DFT results

Calculations on Ni8InB15O32 (space group P1) with r2SCAN+U yield an elastic shear modulus of 102 GPa and a Young modulus of 260 GPa.

With r2SCAN+rVV10, we obtain for AgMg2InSe4 (space group Cm) an E_form of the lowest-energy stoichiometric antisite pair of 0.09 eV.

With DFT (r2SCAN), we obtain for Zr2NbSi2 (space group P4/mbm) a ρ of 6.20 g/cm³, a formation energy with respect to competing phases of -12 meV/atom, a cohesive energy E_c of 6.33 eV/atom and a DOS at the Fermi level of 0.36 per eV per atom.

Calculations on Sm5Tl2 (space group Ibam) with DFT (r2SCAN) yield a cell volume per atom of 31 Å³ per atom.

Calculations on Pb5Zr3Ti2O15 (space group Cm) with hybrid DFT (HSE06) yield a calculated minimum direct band gap of 3.88 eV, a bandgap calculated with spin–orbit coupling (SOC) of 3.64 eV and a ρ of 7.92 g/cm³.

With DFT (r2SCAN), we obtain for ZrNi4Zn (space group F-43m) a ΔH_f of -0.4 eV/atom.

With r2SCANh, we obtain for Hg3TeS2 (space group C2) a calculated minimum direct band gap of 1.83 eV, a bandgap calculated with spin–orbit coupling (SOC) of 1.79 eV, a ρ of 7.70 g/cm³ and a formation energy with respect to competing phases of 33 meV/atom.

With hybrid DFT (HSE06), we obtain for Sc5AsTe5 (space group C2/m) a calculated band-gap energy of 0.0 eV.

With the study of a defect (r2SCAN, against HSE06's band edges), we obtain for a zinc interstitial defect in sinoite (Si2ON2) a defect formation energy at mid-gap under the most favorable growth conditions of 3.45 eV and a midgap interstitial formation energy E_form relative to the elemental phase of 3.45 eV.

Calculations on the (100) facet of Ta2Ir (space group P4_2/mnm) with the study of adsorption in HSE06 (starting from r2SCAN's structures) yield an O adsorption energy (HSE06) of -2.492 eV.

Calculations on a chlorine interstitial defect in HfZrN2 (space group R-3m) with DFT (r2SCAN) yield a net cell magnetic moment change ΔM for one added Cl atom of 0.00 μB.

With r2SCAN+rVV10, we obtain for Ba2(O2)F2 (space group C2/m) a calculated band-gap energy of 3.8 eV.